Calculated properties

With LDA on PBEsol geometries, we obtain for Ni72Al18C10 (amorphous) (melt-quench structure, spins initialised parallel) (remark: some light atoms bonded to each other; a learned potential made the glass) a mean on-site moment magnitude of 0.00 Bohr magnetons and a peak magnitude of the atomic magnetic moments of 0.00 Bohr magnetons.
With PBEsol, we obtain for V randomly substituted for Ni in nickel silicide NiSi (space group No. 62) (6% of Ni sites or 3.1 defects per 100 total sites, initial magnetic moments parallel) a site-averaged absolute magnetic moment of 0.00 Bohr magnetons and a highest absolute value of the atom-resolved magnetic moments mi of 0.03 Bohr magnetons.